Calculated properties

r2SCAN+rVV10 predicts that the calcium magnesium tin telluride Ca3MgSnTe5 in P3m1 has an atomic volume of 33 A^3/atom.
r2SCAN gives the lead hafnium zirconium oxide PbHf7Zr8O32 in I-42m an atomic volume of 11 A^3/atom.
r2SCAN+rVV10 predicts that BaSnSeS in P2_1/c has a formation energy per atom of -1.5 eV per atom.
r2SCAN gives NiHf11O24 in P2 a formation energy per atom of -3.5 eV per atom.
r2SCAN predicts that 15R-SiC has an energy separation to the next conduction band at the CBM of 0.64 eV, a smallest separation ΔE_min to the next band for near-edge hole states of 0.00 eV, an effective hole mass m_h* along the direction of smallest mass of 1.04 m_0, a maximum eigenvalue of the hole effective-mass tensor of 1.55 m_0, a magnitude of the exchange splitting of the valence band edge of 0.00 eV and a VB1–VB2 splitting at the VBM of 0.00 eV. In the lab, SiC (α, hexagonal, P63mc) shows a hole mass of 1 m_e.
r2SCAN gives the yttrium neptunium germanide Y3NpGe3 in R3c a calculated VBM–CBM gap of 0.0 eV.
r2SCAN+rVV10 gives the palladium telluride Pd5Te8 in P-3m1 a net magnetic moment μ of 0.0 Bohr magnetons per atom.
r2SCAN predicts that a (130) slab of thorium technetium cobalt silicide Th2Tc3CoSi4 in Ccce (ISPIN = 1) has a γ_surf of 1.8 J m-2.
r2SCAN+rVV10 predicts that Nd2GeS in C2/c (remark: 4f moments left out) has a net magnetic moment μ of 0.0 Bohr magnetons per atom.
r2SCAN predicts that KNaBa4Ir2O12 in P-1 has an atomic volume of 15 A^3/atom.
r2SCAN predicts that a (100) slab of Pd8AsS in P-4 has a H2 adsorption energy ΔE_ads in the molecular state from r2SCAN of -0.43 eV.
r2SCAN+rVV10 predicts that NdCoSi in I41md has an atomic volume of 19 A^3/atom.
PBEsol gives intermetallic Pd3Pt5Au4 in P-1 a calculated VBM–CBM gap of 0.0 eV.
HSE06 gives the strontium ruthenium oxide Sr2Ru3O12 in I4_1/a a calculated VBM–CBM gap of 0.0 eV.
r2SCAN predicts that a (100) slab of bismuth rhodium selenide BiRhSe in P2_13 has a H2 adsorption energy ΔE_ads in the molecular state from r2SCAN of -0.46 eV.
r2SCAN gives intermetallic Th4ZrAgIn2 in I4/mcm a decomposition energy (negative if stable) of 42 meV per atom and a N(E_F) of 1.11 per eV per atom.
r2SCAN gives ThRh in Cmcm a shear modulus G of 23 GPa and a Young modulus of 64 GPa.
derived from HSE06, and from the study of self-trapping (r2SCAN, with the carrier's self-interaction removed), with any spin-orbit correction predicts that Zn2Ta2NF11 in I4/mmm has a calculated separation of the self-trapped hole level from the CBM (any SOC correction included in the gap) of 2.02 eV.
r2SCAN+rVV10 predicts that Cd6Te5S in P31m has a shear modulus G of 14 GPa and a Young modulus of 37 GPa.
r2SCAN+rVV10 gives a (01-15) slab of Sb7Te in R3m a γ_surf of 0.4 J m-2.
r2SCAN predicts that the lead zinc aluminum oxide PbZn7Al16O32 in P-43m has a formation energy per atom of -2.8 eV per atom.
r2SCAN gives HgB4O7 in Pmn2_1 an atomic volume of 8 A^3/atom.
r2SCAN predicts that intermetallic W3ReGa in P4/nmm has an atomic volume of 15 A^3/atom.
r2SCAN+rVV10 gives the cadmium tin phosphide CdSnP2 in R3m a formation energy per atom of -0.1 eV per atom. Measurements on CdSnP2 (I-42d) find a formation enthalpy of -89.8 kJ/mol.
r2SCAN predicts that interstitial H in B2 CoBe has a H binding energy (one added atom) of -0.20 eV, an excess volume of the cell with one added H atom over the pristine cell of 2.3 Å³ and a change in total magnetization of the cell upon insertion of one H atom of -1.4 μ_B.
r2SCAN+rVV10 predicts that Li6Cd2ZnSi3Se12 in Pmn2_1 has an atomic volume of 23 A^3/atom.
HSE06 gives Fe3(BO3)2 in Pnnm a calculated VBM–CBM gap of 3.2 eV.
r2SCAN gives W3B2C2 in P63/mmc a volumetric mass density of 14.28 g/cm³, a decomposition energy (negative if stable) of 112 meV per atom, a cohesive energy per atom of 7.51 eV per atom and a N(E_F) of 0.28 per eV per atom.
HSE06 predicts that TiGe3Si8N16 in Pm has an atomic volume of 11 A^3/atom.
r2SCAN gives Pt8Al in I4/mmm a bulk modulus B_0 of 262 GPa.
r2SCAN+rVV10 gives the sodium thallium strontium oxide Na2Tl4Sr9O12 in C2/m an atomic volume of 18 A^3/atom.
PBEsol predicts that the zirconium cobalt silicide Zr3Co5Si in P-3m1 has a volumetric mass density of 8.27 g/cm³, a decomposition energy (negative if stable) of 9 meV per atom and a N(E_F) of 0.90 per eV per atom.